Crystal, Space group, System, Method, Remark, Phonon-scattering resonance frequency f_res [THz]
β-SiC, -, "Ru_C defect, zero net charge", PBEsol (partly with r2SCAN force constants) + T-matrix, "not checked against measurements; from a small supercell, whose images affect the defect strongly", 2.9
C, Fd-3m, "Zn on C's site, charge -2", r2SCAN + T-matrix, not checked against measurements, 8.0
BN, "F4̄3m, no. 216", "Ta_B defect, net charge +2 e", r2SCAN + T-matrix, not checked against measurements; the defect's scattering is probably a little low; a weak resonance can come from the cell's size, 3.9
wurtzite AlN, P63mc, "vacancy on N's site, charge +1", HSE06 (partly with r2SCAN force constants) + T-matrix, not checked against measurements; the defect's scattering is probably a little low; a weak resonance can come from the cell's size; a lower structure may have been missed; this charge state may not be the stable one, 5.1
diamond cubic Si, "Fd3̄m, no. 227", "Pt_Si defect, +1 charge state with 1 unpaired e⁻", PBEsol (partly with r2SCAN force constants) + T-matrix, "not checked against measurements; leaves out scattering by the defect's spin or reorientation; rough, as its electronic state depends on the k-points", 1.7